{"formula": "free-standing (101) slab of tetragonal (P42/nmc) ZrO2 with 6 cation layers", "case": "indexed on a 3.6 × 3.6 × 5.2 Å cell, with 2 H2O taken up on each face, doped with 2 Al for Zr and 1 O vacancy per 45 Å² cell, dopants in the second cation layer", "xc": "r2SCAN+rVV10", "remark": "not checked against measurements; includes a lasting rearrangement of the host", "mean effective co-ordination number of aluminum": 4.9, "average length of the bonds formed by aluminum [Å]": 1.868, "average Bader charge on the aluminum atoms [e]": 2.51, "minimum Al–Al separation [Å]": 3.04, "shortest Al–V_O distance [Å]": 2.58, "mean per-bond change in bond vector at large distances from the dopants [Å]": 0.03}